According to HSEsol, orthorhombic BaTiO<sub>3</sub> (barium titanium oxide) (Amm2, #38) has a computed band gap of 3.77 eV. Experimentally, BaTiO3 (perovskite) has a band gap of 3.2 eV (approximate, undoped).